DFT results

r²SCAN gives Ru substituting for Si in K2NiF4-type Ca2SiO4 (space group I4/mmm) (1 in 5) a lattice constant a of 3.640 Å, a lattice constant c of 11.63 Å, a mean distance from the doped site to its 6 nearest neighbours of 1.951 Å and a change in volume per atom of 4.106 %.

HISS gives Mo substituting for Nb in CaNb2Ru3 (space group P4/mmm) (1 in 8) a density of states within about 0.4 eV of the Fermi level of 0.547 states/eV per atom.